First-principles data

Crystal; Symmetry; Case; Functional; Remark; Result
NiAs-type SnCu; P63/mmc; +2.4% biaxial strain in the (10-10) plane; TM; -; calculated E_gap 0.00 eV
Ca2FeCo3Si4; C222; -; PBEsol+SOC; -; calculated E_gap 0.00 eV
LiLuS2; R-3m; -; vdW-DF2; -; effective mass of electrons 0.50 m0
HfRh2Zn; P4/mmm; -; PBEsol; -; ⟨v_F⟩ 5.372 10⁵ m/s
ZrScRh10; C2/m; -2.25% uniaxial strain along [100], other dimensions held; PET-OMAD-S (machine-learned potential); -; "energy relative to the unstrained structure 8.398 meV atom⁻¹; σ_uniaxial (tensile > 0) -8.582 GPa"
Pb4Cd2S3Se3; C2/m; -; HSE06; -; "shortest Pb–X distance (X in the first shell) 2.902 Å; longest Pb–neighbour distance in the first coordination sphere 3.118 Å"
Pd4S; P-421c; -1% uniaxial strain along [110]; r2SCAN+D3(BJ); -; "electronic DOS in a window of about ±0.2 eV centered on the Fermi energy 0.484 states/eV per atom; energy relative to the unstrained structure 0.621 meV atom⁻¹; σ_uniaxial (tensile > 0) -1.354 GPa"
Fe3Co4Ge; P4/mmm; at 4 GPa; PBEsol+SOC; -; "electronic DOS in a window of about ±0.2 eV centered on the Fermi energy 0.787 states/eV per atom; max. atomic spin moment m_s 2.787 Bohr magnetons; maximum absolute m_orb over all atomic sites 0.072 Bohr magnetons"
SrSnS2; R-3m; -; r2SCAN; -; atomic volume 26.5 Å^3/atom
α-BeSO4; -; at 1.5 GPa; PBEsol; -; "lowest zone-center optical phonon frequency (negative if imaginary) 184.7 cm-1; κ_l,avg (300 K) 17.80 W/m·K; κ_L (⊥ c, 300 K) 18.48 W/m·K; κ_L along the c axis at 300 K 16.45 W/m·K; orientation-averaged phonon thermal conductivity at 300 K for isotopically pure material 17.84 W/m·K"
MgPb2SnS4; P2/m; -; PET-OMat-S (machine-learned potential); -; bulk modulus 56 GPa
Ge3Pb11; R3m; -; MACE-MPA-0 (machine-learned potential); -; atomic volume 37.9 Å^3/atom
HfNb2Mn; Immm; -; LDA; -; atomic volume 16.1 Å^3/atom
MoN2; P63/mmc; +1.6% uniaxial strain along [1-100]; HSE06; -; calculated smallest direct gap 1.526 eV
CH2ClF; P21; -; HSE06+D3; without LO-TO splitting; maximum zone-center phonon frequency (no LO-TO splitting) 3212 cm-1
In4GaSb3Te3; Pmm2; -; r2SCAN; -; formation enthalpy -0.33 eV/atom
Mo5W; Cmmm; -; r2SCAN+SOC; -; atomic volume 15.7 Å^3/atom
Nb4VCrC2N4; Cm; +3% biaxial strain in the (100) plane; HSE06; -; atomic volume 10.5 Å^3/atom
HfZrPt2S6Se2; Cm; -; HSE06+D3(BJ); -; "harmonic mean of the directional hole effective masses 0.641 m0; G_Hill 37.18 GPa; VRH Young's modulus 90.44 GPa; frequency of the highest optical mode at Γ in the computed cell 351.6 cm-1; mixing enthalpy with respect to P3m1 ZrPtS3Se and P3m1 HfPtS3Se 0.254 meV atom⁻¹; Poisson's ratio (Voigt–Reuss–Hill average) 0.216"
LiNbO3-type MgTiO3; R3c; -; r2SCAN+D3(BJ); -; harmonic mean of the directional hole effective masses 1.980 m0
Ag2Ni3In; R-3m; -; r2SCAN+rVV10; -; formation enthalpy 0.14 eV/atom
MnIn; P6/mmm; -; HSE12; -; calculated E_gap 0.00 eV
SrSn2Bi; P4/mmm; -; PET-MAD-S 1.6 (machine-learned potential); without LO-TO splitting; maximum zone-center phonon frequency (no LO-TO splitting) 137 cm-1
In4Se5S; Pm; on the lattice of Sc4Se5S; HSE06; -; "mean nearest-neighbour (NN) spacing 2.630 Å; average distance from the In site to its 6 nearest neighbors 2.740 Å"
Mg2Zn5STe6; R3m; on the lattice of Cd2Zn5STe6; LC-ωPBE+SOC; -; calculated E_gap 5.75 eV
Na3Sr3P2Sb; P-62m; -; HSE06; -; "calculated smallest direct gap 1.524 eV; harmonic mean of the directional hole effective masses 0.387 m0"
V3IrPt2; C2/m; -; HSE06; -; lowest zone-center optical phonon frequency (negative if imaginary) 80.75 cm-1
Ta2NbCN2; Imm2; -; PBEsol; without LO-TO splitting; maximum zone-center phonon frequency (no LO-TO splitting) 739 cm-1
SrMg2InSn; I4mm; +5.4% shear strain between [110] and [001]; LDA; -; "electronic DOS in a window of about ±0.2 eV centered on the Fermi energy 0.265 states/eV per atom; energy relative to the unstrained structure 8.412 meV atom⁻¹; shearing stress 1.871 GPa"
Sc6AlGaN2; Fm-3m; -; PBEsol; -; electronic DOS in a window of about ±0.2 eV centered on the Fermi energy 0.458 states/eV per atom
La2Mn2O3S2; I4/mmm; -; r2SCAN; without LO-TO splitting; maximum zone-center phonon frequency (no LO-TO splitting) 485 cm-1
CaSb2HfO6; R3; -; PBEsol; -; calculated smallest direct gap 3.384 eV